DFT results

When tetragonal Al2 Mn1 Si1 (P4₂/mnm, No. 136) is calculated with r2SCAN, the theoretical E_gap is 0.53 eV.